DFT results

DFT-r2SCAN gives Sn4Co3Ge3 (Im-3m) a modulus of elasticity in shear of 41 GPa and a Young's modulus (Y) of 109 GPa.
r2SCAN linear response, Monte Carlo gives Sn4Mn4La3Sr (P4/nmm) (transition: Néel) an AFM transition temperature T_N from linear-response J_ij of 300 K.
DFT-r2SCAN predicts that Nb4TiN10 (P4/mmm) has a highest zone-centre vibrational wavenumber excluding the longitudinal-optical (LO) shift of 2146 cm⁻¹, a lowest optic-mode frequency ω_opt,min of 106 cm⁻¹ and a root-mean-square vibrational frequency of 563 cm⁻¹.
DFT-r2SCAN gives Cu4MgAs2 (R-3m) a ρ_calc of 6.91 g/cm3, a signed distance to the hull of all other phases (positive above) of 62 meV per atom, a cohesive energy (E_coh) of 3.42 eV/atom and a DOS at the Fermi level of 0.20 per eV per atom.
r2SCAN+U gives Ni2YLaO7 (Imma) a ρ_calc of 6.05 g/cm3.
DFT-HSE06 gives ZnAlGeN3 (C222) a theoretical energy gap of 3.41 eV.
Boltzmann equation in PET-OMat, on a structure that the potential relaxed and DFT didn't gives Ac2Cu2O5 (Pbam) (temperature: 300) an average κ_L at 300 K (MLIP, BTE) of 2.10 W/(m K), a κ_L along the highest-κ_L direction (BTE, MLIP, 300 K) of 3.00 W/(m K), a MLIP-BTE phonon thermal conductivity at 300 K, minimised over all directions of 1.48 W/(m K), a max/min LTC anisotropy at 300 K (MLIP-BTE) of 2.03, an average lattice thermal conductivity without isotope scattering at 300 K from the Boltzmann transport equation with a machine-learned interatomic potential of 2.10 W/(m K) and an average phonon linewidth as a percentage of frequency at 300 K from a BTE calculation with a machine learning potential (MLP) of 5.06 %.
DFT-r2SCAN gives Fe4CsTe4 (Imm2) a formation energy per atom of -0.36 eV/atom.
DFT-r2SCAN predicts that the (100) surface of olivine-type LuLiSiO4 has a surface energy γ of 1.28 J/m^2.
DFT-HSE06 gives Zr2PdPtSn2 (P-4m2) a theoretical energy gap of 0.79 eV.
DFT-r2SCAN gives Ru2Re3TiB9 (P-62m) a ρ_calc of 10.36 g/cm3, a cohesive energy (E_coh) of 6.73 eV/atom and a DOS at the Fermi level of 0.444 per eV per atom.
DFT-r2SCAN predicts that Al2BeC2 (P63/mmc) has a volume of 10.1 Å^3/atom.
r2SCAN+rVV10 gives RbBiO3 (Pm-3m) a ρ_calc of 7.52 g/cm3, a signed distance to the hull of all other phases (positive above) of 59 meV per atom, a cohesive energy (E_coh) of 3.64 eV/atom and a DOS at the Fermi level of 0.43 per eV per atom.
DFT-r2SCAN gives TlAg2Ga3Al4Se12 (P21) a modulus of elasticity in shear of 18 GPa and a Young's modulus (Y) of 44 GPa.
optB86b-vdW gives Ti2PTe2 (R-3m) a formation energy per atom of -0.95 eV/atom.
Boltzmann equation in r2SCAN+U gives Sr3Cu2O5 (Immm) a relative coherence contribution to the lattice thermal conductivity at 300 K (r2SCAN+U) of 6 % and a r2SCAN+U average phonon linewidth-to-frequency ratio at 300 K of 2.3 %.